* SiO2, recoiling O atom, α-quartz structure, bonded to 2 Si, 180-atom cell at 0 K, kicked about 3° off [10-10], 28° from pointing at a bonded neighbour, on a line that passes 0.8 Å from the Si atom 1.4 Å ahead: r²SCAN molecular dynamics largest single-atom E_kin excluding the struck atom, following a recoil of 32.6 eV 9.7 eV, largest single-atom E_kin excluding the struck atom, following a recoil of 35.7 eV 10.5 eV, largest single-atom E_kin excluding the struck atom, following a recoil of 39.1 eV 11.2 eV, largest single-atom E_kin excluding the struck atom, following a recoil of 42.8 eV 12.1 eV
* α-Al₂O₃, carbon at the aluminum position paired with fluorine at the oxygen position, charge +1, spin 1/2, about C1 symmetry, nucleus: C with 3 O at 1.39 to 1.40 Å, part of the defect and with the most spin: r²SCAN on HSE06 geometries (remark: in a test radical the isotropic part was over 25% off the all-electron value) ¹³C Fermi contact term a 441 MHz, ¹³C anisotropic hyperfine parameter b (A∥ = a + 2b) 83.8 MHz
* gaseous TeMe(SMe), name: (methanethiolato)(methyl)tellurium: binary-encounter-Bethe (BEB) theory on G0W0 levels//ωB97X-D3(BJ) (remark: not checked against measurements) electron energy at the ionization cross section maximum 60 eV
* amorphous In-Ga-Zn oxide (In:Ga:Zn = 1:1:4), O atom (bonded to 1 In, 1 Ga and 1 Zn; 3.93 Å from the defect) at interstitial H (charge +1; as a hydroxyl; nearest metals Zn at 2.3 Å, Ga at 2.6 Å, Ga at 2.7 Å, In at 2.9 Å and Zn at 2.9 Å): HSE06 on r²SCAN geometries (remark: such values missed their lab check; a learned potential made the glass) ¹⁷O quadrupolar coupling constant C_Q 5.15 MHz
* PtAl2 (space group Fm-3m), Fe on Pt's site: DFT (r2SCAN) Fe Bader charge -3.45 e, Fe magnetic moment 1.94 Bohr magnetons, relaxation volume ΔV_rel -3.0 Å^3, shortest Fe-Al interatomic distance 2.49 Å
* Mo(cyclo[CCHCHCHCH])Cp adsorbed on Mo/Si-terminated tetragonal MoSi2(110): rev-vdW-DF2 (remark: an adsorbate's ring lies on the surface, and has nearly left its metal) net atoms-in-molecules (AIM) charge of the adsorbate -0.48 e, change in work function due to adsorption of one adsorbate per 1.61 nm² -0.53 eV, ω_max of the adsorbate (harmonic) 3156 cm^-1
* hydroxylated anatase TiO2(001), with 4.7 terminal OH per nm², C atom (in C6H16N2Ti; bonded to 3 H and C; one of 2 alike) of the adsorbed product of the step O-H* + O-Ti(NEtMe)3* → (O)2Ti(NEtMe)2* + HNEtMe (earlier: Ti(NEtMe)4 binds at O-H and loses NEtMe as HNEtMe), coverage 0.78 per nm²: r²SCAN on r²SCAN+rVV10 geometries (remark: the real surface's full reconstruction is left out; the product may have lower forms) Bader effective charge of carbon in the ground state 0.01 e, Bader charge on core-ionised C, counting the hole's positive charge -1.10 e, adsorbate Bader electron gain in the core-hole state (overstates charge transfer) 0.15, peak-to-peak variation of the initial-state carbon 1s shift among like atoms 0.09 eV
* bare TiN(100), Cl atom (bonded to W, and to Ti of the surface; Cl-W 2.41 Å, Cl-surface Ti 2.43 Å; one of 2 alike) of intact adsorbed WOCl4, coverage 0.86 per nm²: r²SCAN ΔSCF on r²SCAN+rVV10 geometries (remark: its lab check passed, but had no case like this) Cl 2p3/2 core-level binding energy relative to EF (calibrated against one experimental peak) 199.33 eV
* wurtzite AlN, silicon at the aluminum position paired with zirconium at the aluminum position, charge 0, spin 1, about C1 symmetry, nucleus: N with 1 Si at 1.71 Å, 2 Al at 1.86 to 1.92 Å and 1 Zr at 2.18 Å, 2.18 Å from the atom with the most spin: hybrid DFT (HSE06) (remark: the sign means little, as η is near 1) ¹⁴N NQCC -1.11 MHz, quadrupolar asymmetry parameter ηQ 0.98
* aluminum in place of silicon close to where SiO₂ meets the polar surfaces of the 4H polytype of SiC, 1.4 Å into the 4H-SiC from interface 2, the C face, (000-1), of 4H-SiC against SiO2, at a site bonded to 4 C, Fermi level at the VBM of 4H-SiC, against fcc Al and Si: hybrid DFT (HSE06) (remark: one site in one model; includes a wider rearrangement of the stack; a hybrid's energy for a metal is a doubtful reference; not checked against measurements) formation energy for a defect charge of +1 2.65 eV
* MoCl₅ on the hydroxylated (111) surface of cubic bixbyite Y₂O₃, 3.1 bridging OH nm⁻², not dissociated, surface concentration 0.52E14 cm-2: RPBE-D3//r²SCAN+rVV10 (remark: not checked against measurements; at best metastable, as a reacted form is lower in r2SCAN+rVV10; a bond of the surface opens) adsorption energy, negative when adsorption is favourable -3.58 eV
* diamond cubic Si, substitutional aluminum dopant paired with a substitutional tin dopant, N↑ − N↓ equivalent to 1 μB at q = 0 and 0 μB at q = -1: HISS (remark: the pair isn't bound at some charges; this method missed its lab check) acceptor ionization energy (0/-) 0.31 eV, (0/-) acceptor level below the conduction band 1.11 eV
* amorphous indium gallium zinc oxide with an atomic ratio of In:Ga:Zn = 3:2:1, O atom (bonded to 2 In and 1 Ga; 2.72 Å from the defect) at an O vacancy (charge +2; the missing O was bonded to 1 In and 2 Ga; nearest metals In at 2.3 Å, Ga at 2.3 Å, Ga at 2.4 Å, In at 2.9 Å and In at 3.4 Å): DFT (r2SCAN) (remark: such values missed their lab check; a learned potential made the glass; includes a lasting rearrangement of the glass) ¹⁷O quadrupolar coupling constant C_Q 5.53 MHz, ηQ 0.34
* NH₂/NH-terminated β-Si₃N₄(10-10) (4.5 NH₂/nm², 4.5 NH/nm²), etch step (*N)3SiF + HCl(g) → (*N)2SiClF + *NH (HCl breaking the Si-N back bond), 1.32 nm² surface cell: HSE06-D3(BJ)//r²SCAN+rVV10 (remark: r2SCAN+rVV10 missed its lab check on barriers; a higher saddle may lie on the way) TS energy relative to isolated reactants 0.85 eV, reverse barrier 0.38 eV
* α-AlF3(01-12) with one added AlF3 unit, ligand transfer F* + SiI(CH3)3 → I* + SiF(CH3)3, which hands I to the added Al atom (originally bonded to 5 F), 1.92 nm² cell: ωB97M-V//r²SCAN+rVV10 (remark: not checked against measurements; the product has a lower form) energy of reaction between the separated reactants and the separated products 0.81 eV, energy of the desorbed gaseous product relative to its adsorbed state 1.55 eV
* monoclinic HfO₂ (space group P2₁/c), indium at the hafnium position paired with lithium in an interstitial position, lowest-energy configuration for each charge state: hybrid DFT (HSE06) (remark: not checked against measurements) minimum principal component of the elastic dipole tensor for q = 0 (positive = expansive) 2.3 eV, intermediate eigenvalue of the elastic dipole tensor in charge state 0 (positive for lattice expansion) 4.6 eV, elastic dipole tensor, max. principal value (q = 0, > 0 for expansion) 10.9 eV
* substitutional Rh at the Si site 2.5 Å below the Ni/Si-terminated NiSi(111) surface, lattice parameters b < a < c: BEEF-vdW on rescaled rev-vdW-DF2 geometries (remark: the same calculation in rev-vdW-DF2 missed its lab check on pure metals) substitutional formation energy E_form (Rh supplied by solid rhodium, Si removed to solid silicon) 1.09 eV, segregation energy E_seg with respect to the same type of site at a depth of 4.9 Å (negative if this site is favoured) -0.35 eV
* dissociation of adsorbed Al(CH₃)₃ into adsorbed Al(CH₃)₂ and CH₃ on the Al/Ir-terminated IrAl(110) surface bearing 2.9 PF₃ per nm², surface cell area 1.02 nm²: r²SCAN+rVV10//rev-vdW-DF2 (remark: the same calculation in rev-vdW-DF2 missed its lab check on clean surfaces' barriers; no saddle, as the path falls straight to the products) energy of the highest point on the proposed path relative to the gas-phase reactant -1.72 eV
* amorphous Ga2O3, O atom (bonded to 3 Ga; 3.59 Å from the defect) at an O vacancy (charge 0; the missing O was bonded to 3 Ga; nearest metals Ga at 1.4 Å, Ga at 1.8 Å, Ga at 2.2 Å, Ga at 2.8 Å and Ga at 3.0 Å): DFT (r2SCAN) (remark: such values missed their lab check; a learned potential made the glass) ¹⁷O quadrupolar coupling constant C_Q 4.60 MHz, ηQ 0.28
* amorphous indium gallium zinc oxide with an atomic ratio of In:Ga:Zn = 1:3:2, Ga atom (neighbours O at 1.83, 1.89 and 1.93 Å; H at 1.55 Å; nearest metal Ga at 3.11 Å; 1.55 Å from the defect) at an O vacancy with one H 3.8 Å away (charge -1; as H on metal; the missing O was bonded to 3 Ga; the metals nearest to the vacant site are Ga at 1.4 Å, In at 2.1 Å, Zn at 2.4 Å, Ga at 3.3 Å and Ga at 3.4 Å): LAK on r²SCAN geometries (remark: such values missed their lab check; a learned potential made the glass; metals trap two of the electrons, and in HSE06 such forms are almost never as stable as charge +1) ⁷¹Ga C_Q -27.5 MHz, ηQ 0.38
* N/CoSi₂(111) (Si-Co-Si trilayer termination) at 0.9 N nm⁻², from the clean surface, reaction NH3(g) → N(surface) + 3/2 H2(g), 1.10 nm² surface cell: rev-vdW-DF2//r²SCAN+rVV10 (remark: not checked against measurements; a rebuilt layer, which a real surface needn't reach; r2SCAN+rVV10's magnetism here may be an artefact) average reaction energy from zero to this coverage 0.81 eV
* VN (vanadium nitride) (space group Fm-3m), under [110] uniaxial tensile stress: DFT (r2SCAN) (remark: in r2SCAN the structure is unstable, or nearly so, even before it's strained) lateral strain normal to both the tensile axis and [001] at 45% elongation -6.3 %, lateral strain normal to both the tensile axis and [001] at 47.5% elongation -6.1 %
* the gas-phase dissociative ionization e⁻ + AlCl2(hmds) → AlCl2⁺ + hmds + 2 e⁻, hmds: bis(trimethylsilyl)amido: r²SCAN-D4//ωB97X-D3(BJ) (remark: not checked against measurements) thermochemical threshold at 0 K 12.52 eV
* amorphous Ga-Zn oxide (Ga:Zn = 1:2), O atom (bonded to 1 Ga and 3 Zn at 1.88 to 2.04 Å), defect-free, quenched sample 4: HSE06 on r²SCAN geometries (remark: such values missed their lab check; a learned potential made the glass) ¹⁷O quadrupolar coupling constant C_Q -3.55 MHz
* Zr (space group P6₃/mmc), O interstitial at a prismatic ⟨a⟩ edge dislocation, Burgers vector b = 1/3⟨11-20⟩, dislocation line ∥ [0001], glide plane (1-100), defect spacing along the line 10.2 Å: DFT-PBEsol distance between O and its closest neighboring atom in the bulk 2.24 Å, Löwdin atomic charge on O (bulk) -0.54 e
* thermal ALD of HfN on Hf/N-terminated HfN(100) from Hf(N(CH3)2)4, then (CH3)3CNH2, doses: 10 Pa for 2 s then 100 Pa for 10 s, with 5 s purges: a mean-field microkinetic model on rev-vdW-DF2 (worse than guessing on published processes) (remark: this model missed its lab check; the model lacks some of a nitride's states, so a lack of growth may be false; growth from the precursor alone may be false; the model has no sink for the precursor's carbon, so any that stays limits growth; no growth of HfN, with solid C favoured; that may be false, as this functional puts deposition too far uphill) net GPC (Hf, 100 °C) 0.00 atoms/nm², net GPC (N, 100 °C) 0.00 atoms/nm², net GPC (Hf, 200 °C) 0.00 atoms/nm², net GPC (N, 200 °C) 0.00 atoms/nm², net GPC (Hf, 300 °C) 0.00 atoms/nm², net GPC (N, 300 °C) 0.00 atoms/nm²
* surface reaction O₂(a) → 2 O(a) on iridium (111) precovered with 1.9 hfac per square nanometre, 1.61 nm² cell, hfac: hexafluoroacetylacetonate: rev-vdW-DF2 length of the breaking O-O bond at the TS 1.62 Å, transition-state imaginary-mode wavenumber with immobile slab atoms, sign dropped 389 cm^-1, net Bader charge of the adsorbate at the transition state -0.85 e, zero-point vibrational energy correction to the forward reaction barrier -0.03 eV
* first intermediate in the wet F⁻ etch of silicon nitride, cleaving the Si-N bond of the cluster model Si(OH)₃-NHSiH₃ in aqueous solution, 4 further explicit waters, etchant at 1 mol/L, associative path; at this point: adduct: B3LYP-D4/C-PCM Si–N distance to the leaving group 1.736 Å, silicon–fluorine distance in the new bond 1.757 Å, bond angle between the newly attached and departing groups 90 °
* Si on Se's site in free-standing monolayer 1T-SnSe2: dielectric-dependent range-separated hybrid r²SCAN (remark: the same atoms are lower as another defect; such values missed their lab check) (2+/+) double donor level above the valence band 0.99 eV, (2+/+) double donor level below the conduction band 1.37 eV, Fermi-level position of the +2/+1 charge-state transition, with the vacuum level as zero -6.05 eV, (+/0) donor level above the valence band 1.17 eV, donor ionization energy (+/0) 1.19 eV, Fermi-level position of the +1/0 charge-state transition, with the vacuum level as zero -5.88 eV
* O/Ag(111) with 6.9 O atoms nm⁻² adsorbed on the originally clean surface, removal of one surface atom as AgO(g), 0.86 nm² surface cell: r²SCAN+rVV10 (remark: not checked against measurements; a rebuilt layer, which a real surface needn't reach; an upper bound) removal energy of the most easily removed site found, with surface species providing any ligands 4.57 eV
* a-C:H (36% H) containing one added Ir atom, q = 0, average of the lowest-energy sites of the cells: r²SCAN+rVV10 on r²SCAN geometries (remark: not checked against measurements; the glass is a bond-switching model; charge or spin leaves the guest in some cells) dissolution energy relative to bulk Ir 1.96 eV, formation energy with μ_Ir set to the energy of an isolated Ir atom -5.62 eV
* Mo((CH3)3CN)2(N(CH3)2)2 adsorbed on Si-terminated Mo3Si(110): detailed balance with unit sticking on optB88-vdW//rev-vdW-DF2 (remark: the same calculation in rev-vdW-DF2 missed its lab check on binding energies) log10 of the desorption rate constant in s⁻¹ at 200 °C -10.7, log10 of the desorption rate constant in s⁻¹ at 300 °C -4.6, log10 of the desorption rate constant in s⁻¹ at 400 °C -0.4